{"formula": "InGaZnO4 in the amorphous phase", "case": "In atom (bonded to 4 O; to 5 O without the defect; 2.74 Å from the defect) at an O vacancy (charge 0; the missing O was bonded to 2 In, 1 Ga and 1 Zn; nearest metals In at 1.8 Å, Zn at 1.9 Å, Ga at 2.2 Å, In at 2.7 Å and Zn at 3.2 Å)", "xc": "HSE06 on r2SCAN geometries", "remark": "such values missed their lab check, which had only other elements; a learned potential made the glass; the sign means little, as η is near 1", "¹¹⁵In NMR quadrupolar coupling parameter C_Q [MHz]": 274}
{"formula": "amorphous In-Ga-Zn-O (In:Ga:Zn = 2:1:1)", "case": "In atom (bonded to 6 O; 3.83 Å from the defect) at an O vacancy (charge +2; the missing O was bonded to 1 In, 1 Ga and 2 Zn; nearest metals Zn at 1.9 Å, Ga at 2.0 Å, In at 2.0 Å, Zn at 2.7 Å and Zn at 3.7 Å)", "xc": "LAK on r2SCAN geometries", "remark": "such values missed their lab check, which had only other elements; a learned potential made the glass; includes a lasting rearrangement of the glass", "¹¹⁵In NMR quadrupolar coupling parameter C_Q [MHz]": 168}
{"formula": "In2O3 in the amorphous phase", "case": "In atom (bonded to 6 O at 2.06 to 2.38 Å), pristine structure from quench run 3", "xc": "r2SCAN with semicore states", "remark": "such values missed their lab check, which had only other elements; a learned potential made the glass", "¹¹⁵In NMR quadrupolar coupling parameter C_Q [MHz]": 297}
{"formula": "amorphous In-Ga-Zn-O (In:Ga:Zn = 3:1:2)", "case": "In atom (bonded to 5 O; to 4 O without the defect; 3.39 Å from the defect) at an O vacancy (charge +2; the missing O was bonded to 1 In, 1 Ga and 2 Zn; nearest metals Zn at 2.6 Å, Zn at 2.9 Å, Ga at 3.1 Å, In at 3.1 Å and In at 3.4 Å)", "xc": "LAK on r2SCAN geometries", "remark": "such values missed their lab check, which had only other elements; a learned potential made the glass; includes a lasting rearrangement of the glass", "¹¹⁵In NMR quadrupolar coupling parameter C_Q [MHz]": 274}
{"formula": "amorphous In-Ga-Zn oxide (In:Ga:Zn = 3:1:1)", "case": "In atom (bonded to 6 O at 2.07 to 2.41 Å), defect-free, quenched sample 3", "xc": "HSE06 on r2SCAN geometries", "remark": "such values missed their lab check, which had only other elements; a learned potential made the glass; the sign means little, as η is near 1", "¹¹⁵In NMR quadrupolar coupling parameter C_Q [MHz]": 208}
{"formula": "amorphous oxide of In and Zn in the atomic ratio 1:1", "case": "In atom (bonded to 5 O at 2.08 to 2.21 Å), pristine structure from quench run 1", "xc": "HSE06 on r2SCAN geometries", "remark": "such values missed their lab check, which had only other elements; a learned potential made the glass", "¹¹⁵In NMR quadrupolar coupling parameter C_Q [MHz]": 361}
{"formula": "amorphous In-Ga-Zn oxide (In:Ga:Zn = 4:2:3)", "case": "In atom (bonded to 5 O; 3.99 Å from the defect) at an O vacancy (charge +2; the missing O was bonded to 2 In, 1 Ga and 1 Zn; nearest metals In at 2.0 Å, Zn at 2.3 Å, Ga at 2.3 Å, In at 2.7 Å and In at 3.4 Å)", "xc": "HSE06 on r2SCAN geometries", "remark": "such values missed their lab check, which had only other elements; a learned potential made the glass; the structure isn't a minimum in HSE06", "¹¹⁵In NMR quadrupolar coupling parameter C_Q [MHz]": 211}
{"formula": "amorphous In-Ga-Zn-O (In:Ga:Zn = 5:1:6)", "case": "In atom (bonded to 6 O; 3.81 Å from the defect) at an O vacancy (charge 0; the missing O was bonded to 4 In; nearest metals In at 1.5 Å, In at 2.1 Å, In at 2.2 Å, In at 2.6 Å and Zn at 3.7 Å)", "xc": "HSE06 on r2SCAN geometries", "remark": "such values missed their lab check, which had only other elements; a learned potential made the glass", "¹¹⁵In NMR quadrupolar coupling parameter C_Q [MHz]": 295}